Calculated properties

Crystal & Space group & Case & Theory & Sommerfeld coefficient γ (r2SCAN, SOC-corrected where applicable) [mJ/(mol K²)] \\
\hline
Al3 N7 Ti4 & P3m1 & spin-orbit: if heavy & r2SCAN with the coupling to phonons & 19.45 \\
Sc1 Zr2 & R-3m & spin-orbit: if heavy & r2SCAN with the coupling to phonons & 17.84 \\
Ru2B & P63/mmc & spin-orbit: if heavy & r2SCAN with the coupling to phonons & 3.78 \\
C2 Sc1 Zr1 & R-3m & spin-orbit: if heavy & r2SCAN with the coupling to phonons & 6.48 \\
B1 Li1 & R-3m & spin-orbit: if heavy & r2SCAN with the coupling to phonons & 1.25 \\
Al4 C4 Ti1 & P-3m1 & spin-orbit: if heavy & r2SCAN with the coupling to phonons & 3.75 \\
Ba1 Cu1 K1 & P-3m1 & spin-orbit: if heavy & r2SCAN with the coupling to phonons & 6.00 \\
NbBe2C2 & P-3m1 & spin-orbit: if heavy & r2SCAN with the coupling to phonons & 4.08 \\
Al2 Nb1 Ti1 & P4/mmm & spin-orbit: if heavy & r2SCAN with the coupling to phonons & 7.54 \\
Si1 Tc2 Y1 & Cmcm & spin-orbit: if heavy & r2SCAN with the coupling to phonons & 6.33 \\
MgNb6In2 & I4/mmm & spin-orbit: if heavy & r2SCAN with the coupling to phonons & 29.75 \\
B1 Y1 & Cmcm & spin-orbit: if heavy & r2SCAN with the coupling to phonons & 4.00 \\